Computed values

Formula, Space group, Method, Remark, Formation enthalpy [eV atom⁻¹]
BaMn4O8, No. 166, WC, -, -2.16
CoNiAl2, Pmn21, PET-OMat-S (machine-learned potential), -, -0.32
CuO2Sn, No. 99, LDA, doubtful: it includes the strain energy of another functional's geometry, -1.07
AgCrS4Ti, No. 10, GGA-PBEsol, -, -0.85
Ge3N8Si3, No. 146, RPBE, doubtful: it includes the strain energy of another functional's geometry, -0.21
HfSe8Ti2Zr, No. 21, TPSS, doubtful: it includes the strain energy of another functional's geometry, -1.08
GeMgO2, No. 156, GGA-PBE, -, -1.66
Gd10RuAl3, P63/mmc, PBE+U, -, -0.23
CaMn4O12Zn3, No. 204, PBE+U, -, -1.92
Si8Ti5Zr3, No. 25, LDA, doubtful: it includes the strain energy of another functional's geometry, -0.59
O6Sr2TiZr, No. 123, GGA-PBEsol, -, -3.27
Zn4SeTe3, P-4m2, PBEsol+D3(BJ), doubtful: it includes the strain energy of another functional's geometry, -0.37